DFT results

When La-substituted wurtzite AlN (8.33% cation-site substitution) ((0001) film under -2% biaxial strain, one quasirandom Al₄₄La₄N₄₈ supercell, lowest of the unconstrained polarization-reversal paths found, 48 f.u. reversed) is calculated with DFT (PBEsol) (remark: not checked against measurements), the switching barrier is 53.1 meV per formula unit. When Pb substituting for Cu at the Σ5 (210)[001] symmetric tilt grain boundary in fcc Cu (one Pb atom per 0.14 nm² of boundary, pulled along its normal at 0 K with the lateral lattice held, 30-site bicrystal 3.6 Å across at its narrowest with boundaries 12 Å apart) is calculated with RPBE (remark: not checked against measurements; usually a few % past an instability), the ideal tensile strength (the highest normal stress) is 6.8 GPa. When the reaction cyclo[CCHCHCHCHCH]* + O* → cyclo[CCCHCHCHCH]* + OH* on Ru(10-15) is calculated with harmonic transition-state theory on RPBE//rev-vdW-DF2, the log10 of the forward rate constant in s⁻¹ (200 °C, per site at unit coverages) is -3.4, the log10 of the forward rate constant in s⁻¹ (300 °C, per site at unit coverages) is -0.5, the log10 of the forward rate constant in s⁻¹ (400 °C, per site at unit coverages) is 1.5 and the log10 of the backward rate constant in s⁻¹ (300 °C, per site at unit coverages) is 2.5. When Br on O's site in rutile TiO2 (space group P42/mnm) is calculated with DD-RSH-CAM, the distance from the Br atom to its nearest neighbour, Ti (charge +1) is 2.39 Å, the displacement of the Br atom from the lattice site (charge +1) is 0.34 Å, the distance from the Br atom to its nearest neighbour, Ti (charge 0) is 2.39 Å and the displacement of the Br atom from the lattice site (charge 0) is 0.37 Å. When random substitution of ruthenium by aluminum in Ru₂Al₃ (space group I4/mmm, tetragonal) (Ru-site fraction 30%, overall site fraction 12.0/100) is calculated with LDA on PBEsol geometries, the density of states at the Fermi level is 0.25 states/(eV atom). When the band of the scissor of SiH2 bonded to I and O (one mode per cell) at the reacting site after the step O-H* + SiH2I2 → O-SiH2I* + HI on a-SiO₂ surface at a coverage of 4.1 OH/nm² (computational cell 1.5 nm² in area) is calculated with DFT (PBEsol) (remark: not checked against measurements; one small patch, and a learned potential made the glass; the product may have lower forms; rough, from few k-points), the infrared intensity (per cell, summed over both in-plane directions) is 35 km/mol. When an O atom (bonded to 3 In and 1 Ga at 1.89 to 2.64 Å) in amorphous In-Ga-Zn-O (In:Ga:Zn = 3:1:2) (pristine, quenched model 5) is calculated with r2SCAN with semicore states (remark: such values missed their lab check; a learned potential made the glass), the quadrupole coupling C_Q of ¹⁷O is 3.69 MHz. We ran r2SCAN+rVV10 on the reaction O(surface) + F2(g) → 2 F(surface) + 1/2 O2(g) on initially bare α-Al2O3(0001), after replacing 0.7 O per nm² by 2 F each (1.37 nm² cell) (remark: not checked against measurements) and found that its mean reaction energy (from zero up to this coverage) is -5.77 eV.